DFT results

InSi4P (C2), (111) surface by r2SCAN (remark: may be polar) -> surface energy per unit area 0.84 J/m^2
orthorhombic BiGaO4 (No. 65), (311) face by r2SCAN -> surface energy per unit area 0.64 J/m^2
rhombohedral SnGeO3 (No. 148), (0001) face by r2SCAN -> surface energy per unit area 0.03 J/m^2
TlScS2 (R-3m), (0001) surface by r2SCAN+rVV10 -> surface energy per unit area 0.33 J/m^2